{"formula": "Mg8LaSb6", "sg": "R-3", "case": "(11-20) surface, 8.1 Å film", "xc": "PBEsol", "electron affinity (EA) [eV]": 4.0}